First-principles data

monoclinic HfO₂, Taᵢ center, charge +2, spin 1/2, about C1 symmetry, nucleus: O with 4 Hf at 2.15 to 2.46 Å, 1 Ta at 2.39 Å and 1 O at 2.41 Å, 2.39 Å from the atom with the most spin
functional: r2SCAN on HSE06 geometries
remark: in a test radical the isotropic part was over 25% off the all-electron value
isotropic part of the ¹⁷O hyperfine tensor: -12.5 MHz
¹⁷O anisotropic HFCC A_aniso (A∥ = A_iso + 2A_aniso): -1.12 MHz